Crystal & Space group & Theory & Remark & E$_{form}$ [eV per atom] & experiment \\
\hline
MgCd2Pd3Zn2 & Immm & r2SCAN meta-GGA & - & -0.44 & - \\
Ba3SrPb2S8 & C2 & MS0 & - & -1.42 & - \\
ordered Ba$_{0.8}$Ca$_{0.2}$Se & R-3m & optB88-vdW & - & -2.16 & - \\
Y-Au compound YAu$_{5}$ & P6/mmm & r2SCAN meta-GGA & - & -0.40 & - \\
indium gold antimonide (InAu$_{2}$Sb) & Pmmm & DFT-LDA & - & 0.02 & - \\
V$_{4}$N$_{2}$AsSb & P-6m2 & DFT (PBEsol) & - & -0.77 & - \\
Mg-Y-Cu-Ga compound MgYCu$_{2}$Ga$_{2}$ & P-3m1 & r²SCAN+rVV10 & - & -0.43 & - \\
zinc silicide (Zn$_{4}$Si) & Cmmm & r²SCAN+SOC & - & 0.15 & - \\
ordered LiCd$_{0.5}$Zn$_{0.5}$As & R3m & rVV10 & - & -0.47 & - \\
CaPN & P2$_{1}$/m & DFT (PBEsol) & - & -0.94 & - \\
lanthanum ruthenium silver carbide (La$_{2}$RuAgC) & P4/mmm & r2SCAN meta-GGA & - & -0.34 & - \\
strontium magnesium sulfide (Sr$_{4}$MgS$_{5}$) & I4/mmm & WC & - & -2.14 & - \\
scandium tin selenide (Sc$_{2}$SnSe) & R-3m & SCAN+rVV10 & doubtful: it includes the strain energy of another functional's geometry & -1.21 & - \\
Ga4SeTe5 & R-3m & rVV10 & - & -0.17 & - \\
zinc gallium bismuth oxide (Zn$_{2}$GaBiO$_{6}$) & R3 & rSCAN & doubtful: it includes the strain energy of another functional's geometry & -1.51 & - \\
ordered LiCdBr$_{0.5}$Cl$_{2.5}$ & P1 & r2SCAN meta-GGA & - & -1.60 & - \\
Y$_{2}$ScNiCu$_{2}$Al$_{3}$ & Amm2 & HSE06 hybrid DFT & - & -0.55 & - \\
MgZr$_{3}$Pt$_{2}$PdAl$_{2}$ & Amm2 & DFT-LDA & doubtful: it includes the strain energy of another functional's geometry & -0.88 & - \\
Pt-Cu-Al compound Pt$_{2}$Cu$_{3}$Al$_{3}$ & P-62m & DFT (PBEsol) & - & -0.53 & - \\
cesium mercury indium selenide (CsHg$_{2}$InSe$_{4}$) & I222 & r2SCAN meta-GGA & - & -0.71 & - \\
scandium silver telluride (ScAgTe$_{2}$) & P3m1 & SevenNet-0 (machine-learned potential) & - & -0.80 & - \\
NaH2N & C2 & MACE-MPA-0 (machine-learned potential) & - & -0.43 & NaH2N (Fddd): formation enthalpy = -28.4 kcal/mol (298 K) \\
Ir4Sn7Pb & P-43m & HSE06 hybrid DFT & - & -0.31 & - \\
Sr-Ag-Al compound SrAgAl$_{6}$ & P4/mmm & AM05 & doubtful: it includes the strain energy of another functional's geometry & -0.12 & - \\
Co-Fe compound CoFe$_{7}$ & Fm-3m & PET-OMat-S (machine-learned potential) & - & 0.09 & - \\
Ir-Rh-Al compound IrRh$_{2}$Al$_{3}$ & Cmmm & optB86b-vdW & - & -1.03 & - \\
ordered AlClI$_{0.5}$Br$_{1.5}$ & P1 & r²SCAN+D4 & doubtful: it includes the strain energy of another functional's geometry & -1.47 & - \\
Mg$_{6}$SeS$_{5}$ & P-62m & DFT-LDA & - & -1.62 & - \\
Zr-Fe-Al compound Zr$_{2}$Fe$_{2}$Al & Immm & HSE06 hybrid DFT & - & 0.20 & - \\
Al$_{3}$P$_{2}$As & P3m1 & PET-OMAD-S (machine-learned potential) & - & -0.52 & - \\
titanium vanadium silicide (TiVSi$_{2}$) & Immm & DFT (PBEsol) & - & -0.50 & - \\
Ge$_{6}$S$_{2}$Te$_{3}$Se & Cm & HSE06 hybrid DFT & doubtful: it relaxed to a cell whose proportions differ from the given one's by over 8% & -0.09 & - \\